When the etch step CHF3(g) → CHF2 (on 1 O and 1 Ti) + F (on 1 Ti) (CHF3 breaking its C-F bond) on bare anatase TiO2(101) (1.16 nm² cell) is calculated with r²SCAN+rVV10, the Bader charge on the reacting Ti atom in the transition state is 2.38 e, the Bader charge on the reacting O atom in the transition state is -1.10 e, the Bader charge on the reacting C atom in the transition state is 1.70 e and the Bader charge on the reacting F atom in the transition state is -0.68 e.

We ran r²SCAN+rVV10 on the reaction [C2H5O]* + MoO2Cl2 → Cl* + [C2H5O]MoO2Cl at a full inhibitor layer of ethanol (bound by EtOH → C2H5O* + ½ H2; 6.7 per nm²) on bare TiN(100) (1.78 nm² cell) and found that its Bader charge on the reacting Ti atom in the transition state is 1.92 e, its Bader charge on the reacting O atom in the transition state is -1.13 e, its Bader charge on the reacting Mo atom in the transition state is 2.29 e and its Bader charge on the reacting Cl atom in the transition state is -0.64 e.